[rMS-RPBEl] La2Au6Al in P-3m1, neutral Au-on-La antisite, 27-atom cell, from the pure elements (remark: doubtful: it includes the strain energy of another functional's geometry): defect formation energy = 3.6 eV